According to r2SCAN + T-matrix and Boltzmann transport, an Au-on-Ga substitution in rhombohedral zinc indium gallium oxide (ZnInGaO4) (space group R3m) (ordered model, charge q = 0, n_def = 1×10²⁰ cm⁻³) (remark: this method missed its lab check; the real, disordered material conducts heat much less well) has a mean phonon-defect scattering rate at 1.5 THz (mass perturbation only) of 2.7 ns⁻¹.